Relaxed structures from a DFT study of SiH4 adsorbed on Si-terminated MnP-type RhSi(011) (axes b < a < c) precovered with 4.4 PF3 per nm²

They can include metastable forms and reference structures, such as a clean host or a free molecule. Learned potentials proposed many of the starting structures, and made any amorphous part.

A slab (F21H4P7Rh48Si49), relaxed in rev-vdW-DF2 with the first 48 atoms held:
129
Lattice="13.2151 0 0 -5.5688 11.9845 0 0 0 25" pbc="T T F"
Si 12.645 1.027 6
Si 5.431 1.414 6
Si 7.949 4.023 6
Si 0.735 4.41 6
Si 3.253 7.019 6
Si 9.255 7.406 6
Si -1.443 10.016 6
Si 4.559 10.403 6
Rh 10.353 0.718 6.726
Rh 1.421 2.201 6.726
Rh 5.657 3.714 6.726
Rh 9.94 5.197 6.726
Rh 0.961 6.71 6.726
Rh 5.244 8.194 6.726
Rh -3.735 9.707 6.726
Rh 0.548 11.19 6.726
Rh 3.475 0.243 6.992
Rh 7.711 1.756 6.992
Rh -1.221 3.239 6.992
Rh 3.015 4.752 6.992
Rh 7.298 6.235 6.992
Rh -1.681 7.748 6.992
Rh 2.602 9.231 6.992
Rh 6.838 10.744 6.992
Si 3.701 2.543 7.718
Si 9.702 2.93 7.718
Si -0.995 5.539 7.718
Si 5.006 5.926 7.718
Si 7.524 8.535 7.718
Si 0.31 8.922 7.718
Si 2.828 11.531 7.718
Si -4.386 11.918 7.718
Si 0.161 2.173 8.795
Si 6.162 2.559 8.795
Si 8.68 5.169 8.795
Si 1.466 5.556 8.795
Si 3.984 8.165 8.795
Si -3.23 8.552 8.795
Si -0.712 11.161 8.795
Si 5.289 11.548 8.795
Rh 6.848 0.35 9.521
Rh 11.084 1.863 9.521
Rh 2.152 3.346 9.521
Rh 6.388 4.859 9.521
Rh -2.544 6.343 9.521
Rh 1.692 7.856 9.521
Rh 5.975 9.339 9.521
Rh -3.004 10.852 9.521
Rh 4.206 1.397 9.713
Rh 8.456 2.918 9.727
Rh -0.481 4.4 9.73
Rh 3.756 5.906 9.736
Rh 8.034 7.395 9.724
Rh -0.937 8.907 9.732
Rh 3.342 10.392 9.73
Rh 7.58 11.901 9.726
Si 9.165 0.681 10.502
Si 1.885 1.11 10.513
Si 4.455 3.666 10.525
Si 10.412 4.1 10.514
Si -0.233 6.673 10.518
Si 5.71 7.097 10.515
Si 8.283 9.667 10.512
Si 1.023 10.088 10.503
Si 5.589 0.479 11.601
Si 11.733 0.777 11.617
Si 0.907 3.464 11.631
Si 7.031 3.783 11.612
Si 9.409 6.469 11.616
Si 2.328 6.768 11.627
Si 4.721 9.455 11.624
Si -2.375 9.76 11.613
Rh 3.305 0.191 12.202
Rh 7.738 1.576 12.194
Rh -1.389 3.186 12.218
Rh 3.025 4.581 12.249
Rh 7.13 6.193 12.212
Rh -1.669 7.57 12.222
Rh 2.43 9.171 12.221
Rh 6.859 10.567 12.214
Rh 5.04 2.625 12.706
Rh 0.678 1.163 12.834
Rh 9.174 4.143 12.846
Rh 0.319 5.595 12.833
Rh 4.497 7.161 12.843
Rh 8.854 8.596 12.845
Rh -0.208 10.153 12.799
Rh 4.154 11.585 12.827
Si 1.821 11.354 12.944
Si 9.964 1.938 12.959
Si 2.725 2.354 13.011
Si 5.265 4.947 12.984
Si -2.02 5.354 12.976
Si 0.556 7.939 12.989
Si 6.525 8.359 13.001
Si -4.129 10.937 12.974
H 5.654 2 14.345
P -0.711 10.285 14.949
P 0.149 1.078 14.992
P 8.533 3.98 14.968
P 0.398 5.152 15.014
P 3.994 7.104 15.005
P 9.056 8.093 14.999
P 4.231 11.138 15.007
F 7.122 4.478 15.507
F -2.157 10.568 15.54
F 8.459 2.54 15.639
F -2.799 7.607 15.648
F 7.257 11.71 15.616
F -0.897 2.054 15.663
Si 4.92 2.301 15.703
F 1.286 4.02 15.677
F 3.417 5.781 15.658
F 8.119 6.999 15.655
F 2.986 8.108 15.691
F 5.102 9.99 15.661
H 3.733 1.424 15.831
F -0.957 4.803 15.762
F 2.866 10.812 15.754
F 0.047 11.419 15.762
H 4.545 3.72 15.869
F -0.329 9.093 15.918
F 10.224 0.325 15.977
F 1.32 1.284 16.034
F 0.801 6.343 15.97
F 5.202 7.278 16.009
F 8.725 9.244 16.028
F 9.436 4.644 16.076
H 5.97 1.931 16.691

A slab (F21H4P7Rh48Si49), relaxed in rev-vdW-DF2 with the first 48 atoms held:
129
Lattice="13.2151 0 0 -5.5688 11.9845 0 0 0 25" pbc="T T F"
Si 12.645 1.027 6
Si 5.431 1.414 6
Si 7.949 4.023 6
Si 0.735 4.41 6
Si 3.253 7.019 6
Si 9.255 7.406 6
Si -1.443 10.016 6
Si 4.559 10.403 6
Rh 10.353 0.718 6.726
Rh 1.421 2.201 6.726
Rh 5.657 3.714 6.726
Rh 9.94 5.197 6.726
Rh 0.961 6.71 6.726
Rh 5.244 8.194 6.726
Rh -3.735 9.707 6.726
Rh 0.548 11.19 6.726
Rh 3.475 0.243 6.992
Rh 7.711 1.756 6.992
Rh -1.221 3.239 6.992
Rh 3.015 4.752 6.992
Rh 7.298 6.235 6.992
Rh -1.681 7.748 6.992
Rh 2.602 9.231 6.992
Rh 6.838 10.744 6.992
Si 3.701 2.543 7.718
Si 9.702 2.93 7.718
Si -0.995 5.539 7.718
Si 5.006 5.926 7.718
Si 7.524 8.535 7.718
Si 0.31 8.922 7.718
Si 2.828 11.531 7.718
Si -4.386 11.918 7.718
Si 0.161 2.173 8.795
Si 6.162 2.559 8.795
Si 8.68 5.169 8.795
Si 1.466 5.556 8.795
Si 3.984 8.165 8.795
Si -3.23 8.552 8.795
Si -0.712 11.161 8.795
Si 5.289 11.548 8.795
Rh 6.848 0.35 9.521
Rh 11.084 1.863 9.521
Rh 2.152 3.346 9.521
Rh 6.388 4.859 9.521
Rh -2.544 6.343 9.521
Rh 1.692 7.856 9.521
Rh 5.975 9.339 9.521
Rh -3.004 10.852 9.521
Rh 4.217 1.403 9.74
Rh 8.453 2.912 9.728
Rh -0.486 4.398 9.722
Rh 3.759 5.91 9.724
Rh 8.04 7.396 9.733
Rh -0.947 8.91 9.733
Rh 3.338 10.39 9.726
Rh 7.581 11.899 9.731
Si 9.153 0.678 10.507
Si 1.897 1.092 10.514
Si 4.472 3.677 10.493
Si 10.406 4.105 10.52
Si -0.268 6.698 10.463
Si 5.716 7.093 10.523
Si 8.289 9.669 10.521
Si 1.014 10.092 10.524
Si 5.594 0.443 11.631
Si 11.723 0.768 11.611
Si 0.901 3.438 11.601
Si 7.043 3.772 11.62
Si 9.432 6.452 11.641
Si 2.356 6.779 11.609
Si 4.713 9.449 11.617
Si -2.374 9.778 11.647
Rh 3.299 0.179 12.249
Rh 7.732 1.568 12.217
Rh -1.39 3.172 12.22
Rh 3.039 4.557 12.18
Rh 7.128 6.181 12.229
Rh 2.438 9.178 12.214
Rh 6.848 10.557 12.225
Rh -1.682 7.583 12.261
Rh 0.333 5.615 12.471
Rh 0.666 1.179 12.816
Rh 5.03 2.586 12.803
Rh 9.206 4.165 12.819
Rh 8.838 8.596 12.824
Rh -0.188 10.144 12.845
Rh 4.169 11.588 12.833
Si 5.263 4.93 12.947
Rh 4.468 7.126 12.876
Si 9.955 1.946 12.963
Si 2.698 2.37 12.976
Si -1.939 5.346 13.021
Si 0.577 7.903 12.981
Si 6.492 8.341 13.002
Si -4.157 10.949 13.029
Si 1.843 11.339 13.016
P 0.114 1.601 14.925
P 5.147 2.17 14.985
P 8.768 4.096 15.005
P 3.708 6.867 14.965
P 8.952 8.187 15.01
P -0.6 10.063 15.032
P 4.486 11.088 14.974
F 11.857 1.703 15.513
F 0.643 2.981 15.496
F 3.399 5.402 15.492
F 2.363 7.519 15.497
F 6.038 1.044 15.648
F 3.776 9.84 15.634
F 5.927 10.835 15.586
F 8.256 2.761 15.684
F 7.776 5.091 15.727
F 9.846 7.067 15.679
F -1.11 8.722 15.706
F 3.8 1.854 15.767
H -0.32 5.739 15.802
F 7.611 7.88 15.801
F -1.578 11.054 15.775
F 5.592 3.373 15.909
F -3.811 9.4 15.919
F 9.564 0.173 16.025
F 10.016 4.308 15.955
F 0.663 10.261 15.965
F 0.714 0.675 16.057
F 4.656 7.296 16.149
Si -0.139 5.606 17.281
H 1.302 5.374 17.575
H -0.943 4.455 17.775
H -0.593 6.861 17.944

A slab (F21H4P7Rh48Si49), relaxed in rev-vdW-DF2 with the first 48 atoms held:
129
Lattice="13.2151 0 0 -5.5688 11.9845 0 0 0 25" pbc="T T F"
Si 12.645 1.027 6
Si 5.431 1.414 6
Si 7.949 4.023 6
Si 0.735 4.41 6
Si 3.253 7.019 6
Si 9.255 7.406 6
Si -1.443 10.016 6
Si 4.559 10.403 6
Rh 10.353 0.718 6.726
Rh 1.421 2.201 6.726
Rh 5.657 3.714 6.726
Rh 9.94 5.197 6.726
Rh 0.961 6.71 6.726
Rh 5.244 8.194 6.726
Rh -3.735 9.707 6.726
Rh 0.548 11.19 6.726
Rh 3.475 0.243 6.992
Rh 7.711 1.756 6.992
Rh -1.221 3.239 6.992
Rh 3.015 4.752 6.992
Rh 7.298 6.235 6.992
Rh -1.681 7.748 6.992
Rh 2.602 9.231 6.992
Rh 6.838 10.744 6.992
Si 3.701 2.543 7.718
Si 9.702 2.93 7.718
Si -0.995 5.539 7.718
Si 5.006 5.926 7.718
Si 7.524 8.535 7.718
Si 0.31 8.922 7.718
Si 2.828 11.531 7.718
Si -4.386 11.918 7.718
Si 0.161 2.173 8.795
Si 6.162 2.559 8.795
Si 8.68 5.169 8.795
Si 1.466 5.556 8.795
Si 3.984 8.165 8.795
Si -3.23 8.552 8.795
Si -0.712 11.161 8.795
Si 5.289 11.548 8.795
Rh 6.848 0.35 9.521
Rh 11.084 1.863 9.521
Rh 2.152 3.346 9.521
Rh 6.388 4.859 9.521
Rh -2.544 6.343 9.521
Rh 1.692 7.856 9.521
Rh 5.975 9.339 9.521
Rh -3.004 10.852 9.521
Rh 4.218 1.405 9.735
Rh 8.455 2.925 9.738
Rh -0.485 4.397 9.73
Rh 3.758 5.91 9.734
Rh 8.035 7.391 9.721
Rh -0.938 8.905 9.732
Rh 3.34 10.405 9.745
Rh 7.585 11.895 9.733
Si 9.136 0.706 10.465
Si 1.895 1.101 10.514
Si 4.457 3.675 10.519
Si 10.417 4.103 10.509
Si -0.237 6.673 10.521
Si 5.721 7.076 10.492
Si 8.308 9.655 10.512
Si 1.012 10.095 10.552
Si 11.732 0.791 11.575
Si 0.891 3.474 11.618
Si 7.007 3.734 11.624
Si 9.419 6.471 11.617
Si 2.317 6.772 11.621
Si 4.683 9.392 11.563
Si -2.357 9.769 11.623
Si 5.614 0.423 11.654
Rh 3.301 0.188 12.223
Rh 7.724 1.537 12.213
Rh -1.391 3.176 12.228
Rh 3.029 4.576 12.23
Rh 7.133 6.153 12.191
Rh -1.665 7.578 12.235
Rh 6.814 10.551 12.199
Rh 2.419 9.167 12.255
Rh 4.173 11.56 12.693
Rh 5.015 2.58 12.833
Rh 9.185 4.136 12.803
Rh 0.329 5.593 12.844
Rh 4.496 7.148 12.822
Rh 0.643 1.134 12.853
Si 6.53 8.314 12.925
Rh 8.84 8.595 12.856
Rh -0.193 10.161 12.869
Si 9.955 1.918 12.961
Si 2.67 2.354 12.979
Si 5.254 4.929 12.99
Si -2.007 5.354 12.974
Si 0.562 7.935 12.99
Si -4.135 10.926 12.976
Si 1.857 11.338 13.215
H 5.537 10.852 13.501
P -0.048 1.018 14.97
P 5.08 2.131 15.012
P 8.659 4.138 14.959
P 0.492 5.058 15.001
P 3.993 7.282 14.979
P 8.853 8.191 15.049
P -0.765 10.021 15.02
H 2.037 11.407 14.972
Si 3.66 11.377 14.988
F 1.329 3.822 15.546
F 7.218 4.463 15.536
F 6.797 11.739 15.51
F 4.066 1.09 15.645
F 12.206 2.097 15.618
F 2.739 8.063 15.55
F -2.215 10.348 15.566
F 7.803 7.185 15.678
H 9.424 0.589 15.848
F 6.38 1.637 15.767
F 8.916 2.835 15.826
F -0.846 4.776 15.803
F -0.568 8.63 15.759
H 3.912 10.161 15.794
F 9.49 5.105 15.889
F 3.836 5.975 15.855
F -3.101 7.713 15.864
F 5.086 7.986 15.888
F 4.721 3.328 15.977
F 1.054 6.131 16.007
F 8.464 9.428 15.957
F 1.069 1.022 16.084
F 0.036 10.87 16.089

A slab (F21H4P7Rh48Si49), relaxed in rev-vdW-DF2 with the first 48 atoms held:
129
Lattice="13.2151 0 0 -5.5688 11.9845 0 0 0 25" pbc="T T F"
Si 12.645 1.027 6
Si 5.431 1.414 6
Si 7.949 4.023 6
Si 0.735 4.41 6
Si 3.253 7.019 6
Si 9.255 7.406 6
Si -1.443 10.016 6
Si 4.559 10.403 6
Rh 10.353 0.718 6.726
Rh 1.421 2.201 6.726
Rh 5.657 3.714 6.726
Rh 9.94 5.197 6.726
Rh 0.961 6.71 6.726
Rh 5.244 8.194 6.726
Rh -3.735 9.707 6.726
Rh 0.548 11.19 6.726
Rh 3.475 0.243 6.992
Rh 7.711 1.756 6.992
Rh -1.221 3.239 6.992
Rh 3.015 4.752 6.992
Rh 7.298 6.235 6.992
Rh -1.681 7.748 6.992
Rh 2.602 9.231 6.992
Rh 6.838 10.744 6.992
Si 3.701 2.543 7.718
Si 9.702 2.93 7.718
Si -0.995 5.539 7.718
Si 5.006 5.926 7.718
Si 7.524 8.535 7.718
Si 0.31 8.922 7.718
Si 2.828 11.531 7.718
Si -4.386 11.918 7.718
Si 0.161 2.173 8.795
Si 6.162 2.559 8.795
Si 8.68 5.169 8.795
Si 1.466 5.556 8.795
Si 3.984 8.165 8.795
Si -3.23 8.552 8.795
Si -0.712 11.161 8.795
Si 5.289 11.548 8.795
Rh 6.848 0.35 9.521
Rh 11.084 1.863 9.521
Rh 2.152 3.346 9.521
Rh 6.388 4.859 9.521
Rh -2.544 6.343 9.521
Rh 1.692 7.856 9.521
Rh 5.975 9.339 9.521
Rh -3.004 10.852 9.521
Rh 4.217 1.404 9.733
Rh 8.445 2.917 9.733
Rh -0.485 4.398 9.725
Rh 3.758 5.906 9.731
Rh 8.04 7.396 9.74
Rh -0.939 8.904 9.728
Rh 3.337 10.39 9.722
Rh 7.582 11.902 9.724
Si 9.124 0.706 10.463
Si 1.892 1.101 10.523
Si 4.466 3.677 10.521
Si 10.405 4.1 10.524
Si -0.239 6.67 10.507
Si 5.721 7.084 10.514
Si 8.296 9.669 10.493
Si 1.014 10.097 10.52
Si 5.609 0.459 11.641
Si 11.748 0.787 11.608
Si 0.89 3.457 11.617
Si 7.018 3.786 11.647
Si 9.417 6.436 11.631
Si 2.331 6.76 11.611
Si 4.724 9.43 11.601
Si -2.349 9.764 11.62
Rh 3.304 0.189 12.229
Rh -1.385 3.185 12.213
Rh 3.024 4.565 12.225
Rh 7.122 6.171 12.248
Rh -1.66 7.56 12.217
Rh 2.433 9.165 12.22
Rh 6.862 10.549 12.18
Rh 7.709 1.591 12.26
Rh 4.155 11.607 12.471
Rh 5.014 2.603 12.823
Rh 9.204 4.152 12.845
Rh 0.346 5.596 12.833
Rh 4.489 7.17 12.815
Rh 8.853 8.578 12.804
Rh -0.187 10.157 12.82
Rh 0.644 1.133 12.877
Si -4.129 10.922 12.948
Si 9.968 1.911 12.98
Si 2.668 2.349 13.002
Si 5.235 4.956 13.029
Si -1.98 5.347 13.016
Si 0.563 7.938 12.963
Si 6.522 8.362 12.975
Si 1.884 11.338 13.022
P 3.94 7.594 14.925
P -0.119 0.875 14.965
P 5.128 2.194 15.009
P 8.793 4.069 15.032
P 0.665 5.097 14.974
P 8.966 8.161 14.986
P -0.63 10.088 15.004
F 11.752 1.532 15.495
F 2.469 7.702 15.514
F 4.476 8.971 15.496
F 7.21 11.396 15.491
F -0.043 3.849 15.636
F 2.106 4.848 15.585
F 9.858 7.036 15.649
F 6.019 1.071 15.677
F 8.287 2.726 15.707
F -1.145 8.752 15.68
F -1.624 11.083 15.722
F 3.786 1.89 15.8
F 7.814 5.057 15.777
F 7.618 7.841 15.765
H 3.439 11.703 15.8
F 5.583 3.405 15.919
F -3.809 9.363 15.912
F 10.056 4.269 15.965
F 0.172 6.168 16.024
F 0.614 10.299 15.959
F 4.538 6.665 16.056
F 0.829 1.3 16.15
Si 3.614 11.578 17.28
H 5.067 11.459 17.587
H 2.899 10.364 17.761
H 8.624 0.805 17.942

A slab (F21P7Rh48Si48), relaxed in rev-vdW-DF2 with the first 48 atoms held:
124
Lattice="13.2151 0 0 -5.5688 11.9845 0 0 0 25" pbc="T T F"
Si 12.645 1.027 6
Si 5.431 1.414 6
Si 7.949 4.023 6
Si 0.735 4.41 6
Si 3.253 7.019 6
Si 9.255 7.406 6
Si -1.443 10.016 6
Si 4.559 10.403 6
Rh 10.353 0.718 6.726
Rh 1.421 2.201 6.726
Rh 5.657 3.714 6.726
Rh 9.94 5.197 6.726
Rh 0.961 6.71 6.726
Rh 5.244 8.194 6.726
Rh -3.735 9.707 6.726
Rh 0.548 11.19 6.726
Rh 3.475 0.243 6.992
Rh 7.711 1.756 6.992
Rh -1.221 3.239 6.992
Rh 3.015 4.752 6.992
Rh 7.298 6.235 6.992
Rh -1.681 7.748 6.992
Rh 2.602 9.231 6.992
Rh 6.838 10.744 6.992
Si 3.701 2.543 7.718
Si 9.702 2.93 7.718
Si -0.995 5.539 7.718
Si 5.006 5.926 7.718
Si 7.524 8.535 7.718
Si 0.31 8.922 7.718
Si 2.828 11.531 7.718
Si -4.386 11.918 7.718
Si 0.161 2.173 8.795
Si 6.162 2.559 8.795
Si 8.68 5.169 8.795
Si 1.466 5.556 8.795
Si 3.984 8.165 8.795
Si -3.23 8.552 8.795
Si -0.712 11.161 8.795
Si 5.289 11.548 8.795
Rh 6.848 0.35 9.521
Rh 11.084 1.863 9.521
Rh 2.152 3.346 9.521
Rh 6.388 4.859 9.521
Rh -2.544 6.343 9.521
Rh 1.692 7.856 9.521
Rh 5.975 9.339 9.521
Rh -3.004 10.852 9.521
Rh 4.217 1.404 9.734
Rh 8.444 2.918 9.733
Rh -0.485 4.398 9.726
Rh 3.758 5.906 9.73
Rh 8.04 7.395 9.741
Rh -0.939 8.904 9.728
Rh 3.338 10.392 9.723
Rh 7.583 11.902 9.724
Si 9.123 0.708 10.462
Si 1.893 1.1 10.524
Si 4.466 3.678 10.522
Si 10.405 4.1 10.525
Si -0.239 6.67 10.505
Si 5.72 7.084 10.517
Si 8.296 9.669 10.492
Si 1.014 10.097 10.52
Si 5.609 0.46 11.642
Si 11.749 0.785 11.608
Si 0.89 3.454 11.616
Si 7.015 3.788 11.65
Si 9.415 6.433 11.632
Si 2.333 6.76 11.61
Si 4.725 9.428 11.599
Si -2.348 9.764 11.62
Rh 3.305 0.189 12.23
Rh -1.385 3.183 12.212
Rh 3.024 4.566 12.226
Rh -1.661 7.559 12.216
Rh 2.433 9.163 12.22
Rh 6.863 10.547 12.179
Rh 7.71 1.593 12.264
Rh 7.12 6.173 12.253
Rh 4.155 11.605 12.466
Rh 5.014 2.606 12.821
Rh 9.203 4.149 12.847
Rh 0.345 5.594 12.83
Rh 4.488 7.178 12.823
Rh 8.854 8.576 12.799
Rh -0.184 10.156 12.819
Rh 0.644 1.131 12.877
Si -4.127 10.921 12.946
Si 9.97 1.908 12.98
Si 2.668 2.348 13.003
Si 5.23 4.962 13.036
Si -1.98 5.345 13.015
Si 0.561 7.936 12.959
Si 6.522 8.364 12.984
Si 1.885 11.337 13.018
P 3.907 7.649 14.915
P -0.119 0.864 14.966
P 5.133 2.2 15.007
P 8.806 4.064 15.038
P 0.667 5.087 14.97
P 8.986 8.162 14.98
P -0.6 10.09 15.012
F 11.754 1.518 15.5
F 2.428 7.678 15.495
F 4.348 9.07 15.452
F 7.211 11.384 15.49
F -0.03 3.827 15.62
F 2.109 4.848 15.583
F 9.882 7.037 15.637
F 6.03 1.082 15.672
F 8.312 2.722 15.721
F -1.101 8.755 15.699
F -1.586 11.084 15.742
F 3.795 1.895 15.803
F 7.83 5.052 15.786
F 7.646 7.848 15.773
F 5.59 3.415 15.911
F -3.775 9.366 15.897
F 0.66 10.307 15.944
F 10.076 4.273 15.959
F 0.159 6.145 16.026
F 0.832 1.285 16.15
F 4.553 6.787 16.072
